Computed values

| formula | space group | functional | remark | energy of mixing from ZnSnP2 and ZnSnSb2 in the I-42d structure [meV/atom] |
|---|---|---|---|---|
| SnZnSbP | Cc, no. 9 | optB88-vdW | doubtful: it includes the strain energy of another functional's geometry | 22.77 |